Calculated properties

According to r²SCAN+rVV10, a B atom (bonded to 3 Cl, and to O of the surface) of intact adsorbed BCl3 on fluorine-terminated m-HfO2(001) with a bridging F density of 7.6 nm⁻² (coverage 0.95 per nm²) (remark: one of several forms of this termination; the surface is metastable, as it has a lower form; partly dissociated, with a bond stretched by over 18%) has a minimum B–Cl bond length of 1.80 Å, a longest B-Cl bond distance of 2.12 Å, a B–O(surf) bond length of 1.45 Å and a vertical distance above the highest heavy atom of the adsorbate-free surface of 1.3 Å.